DFT results

Task: estimate the r2SCAN result for LiAgO2 (C2/m).
Answer: mean atomic volume 10.8 A^3/atom

Task: estimate the r2SCAN+rVV10 result for ErCu2ScTe4 (P2/m) (remark: 4f moments left out).
Answer: net magnetization 0.00 μ_B/atom